Computed values

1. film of HfO₂ on SiO₂-covered Si(110), O atom (bonded to 3 Hf at 1.97 to 2.66 Å; 2.8 Å from the defect's centre; 2.5 Å into the amorphous HfO2 from the SiO2/HfO2 interface nearest the channel's upper face) at an O vacancy (charge 0; 2.9 Å into the amorphous HfO2 from the SiO2/HfO2 interface nearest the channel's upper face) in a stack: PBEsol ΔSCF on HSE06 geometries (remark: atoms' shifts narrowly missed their lab check; one small model of the interface; includes this model's interface dipole) final-state (screening) part of the O 1s shift relative to the mean line inside the amorphous SiO₂ on the channel's upper face without the defect -1.46 eV
2. hydroxylated w-ZnO(0001) with a bridging OH coverage of 5.6 nm⁻², surface O atom (bonded to H and Zn, and to Zn of the adsorbate; donating an H bond to O; 0.6 Å above the adsorbate-free surface's top heavy atom) beside the adsorbed product of the step O-ZnEt* + H2O2 → O-Zn(OEt)* + H2O (earlier: ZnEt2 binds at O-H and loses Et as C2H6), at a coverage of 0.92/nm²: r2SCAN ΔSCF on r2SCAN+rVV10 geometries (remark: its lab check passed, but had no case like this; the slab has an unscreened polarization field; the product may have lower forms) final-state contribution to the O 1s core-level shift relative to the substrate peak 1.12 eV